Compound; Space group; Case; Functional; Remark; Result
CH4; I-43m; P = 0.5 GPa; r2SCAN+D3(BJ); doubtful: two programs disagree under rVV10; lowest Γ-point phonon frequency excluding acoustic modes (imaginary reported as negative) 218.2 cm⁻¹
NbMoAs4; P2/m; shear strain of +1.5% between the [010] and [001] directions; OFR2; -; density of states N(E) averaged over approximately EF ± 0.4 eV 0.361 states/eV per atom